[PBEsol] chalcopyrite CuGaTe₂ (space group I4̄2d), Se atom occupying a Cu lattice site (SeCu), substituted fraction x = 1/16 (remark: doubtful): substitution energy = 1.79 eV